HSE06@PBE run on zinc-blende AlP (F-43m), (110) surface, 7.8 Å film finished: CBM depth below vacuum = 4.07 eV